Computed values

## Co2CuAl2 (I4mm)
DFT-r2SCAN results
formation energy: -0.30 eV per atom

## HgAsP (R3m)
SCAN+rVV10 results
remark: doubtful: it includes the strain energy of another functional's geometry
formation energy: 0.07 eV per atom

## NbPtSe3Te (P3m1)
HISS results
density of states within about 0.4 eV of the Fermi level: 0.280 states/eV per atom

## Y2Co3RuGe4 (P-4m2)
DFT-r2SCAN results
formation energy: -0.60 eV per atom